Crystal, System, Theory, Remark, Result
a-GaZnO (Ga:Zn = 5:1), "O atom (neighbours Ga at 1.84 Å (which has 4 O), Ga at 1.84 Å (3 O), Zn at 1.89 Å (4 O); 2.61 Å from the defect) at an O vacancy holding one H (charge -1; as H on metal; the missing O was bonded to 3 Ga; nearest metals Ga at 1.8 Å, Ga at 1.8 Å, Ga at 1.9 Å, Zn at 3.6 Å and Ga at 3.6 Å)", r2SCAN ΔSCF, "not checked against measurements; a learned potential made the glass; metals trap two of the electrons; without the cell's charged background, about 0.2 eV higher per unit of positive charge", O 1s core-level binding energy shift relative to the O average in the defect-free film -0.30 eV
amorphous In-Zn oxide (In:Zn = 5:1), "O atom (bonded to 4 In at 2.05 to 2.47 Å) (the lower in coupling of 2 such), defect-free, quenched sample 7", LAK on r2SCAN geometries, such values missed their lab check; a learned potential made the glass, electric quadrupole coupling constant C_Q of the O-17 nucleus -3.10 MHz